an isolated Cu adatom on a pseudomorphic Ru monolayer on Mo(110) was studied in transition-state theory on RPBE with r²SCAN+rVV10's prefactor (remark: not checked against measurements; the added element's arrangement is assumed), where its site-to-site jump frequency per path along the easiest direction at 25 °C equals 110000 s⁻¹, its site-to-site jump frequency per path along the easiest direction at 100 °C equals 3.6e+06 s⁻¹, its site-to-site jump frequency per path along the easiest direction at 250 °C equals 1.9e+08 s⁻¹ and its site-to-site jump frequency per path along the easiest direction at 400 °C equals 1.8e+09 s⁻¹.